Q: What does r2SCAN meta-GGA give for Pd₅Mg₂As in Pbam, No. 55?
A: The interband contribution to ε2 at 3 eV is 10 and the interband contribution to ε2 at 5 eV is 6.1.

Task: estimate the r2SCAN meta-GGA result for MoSi2-type ZnTi₂.
Answer: interband contribution to ε2 at 0.5 eV 12, interband contribution to ε2 at 0.75 eV 14, interband contribution to ε2 at 1 eV 29, interband contribution to ε2 at 1.25 eV 29, interband contribution to ε2 at 1.5 eV 30 and interband contribution to ε2 at 2 eV 32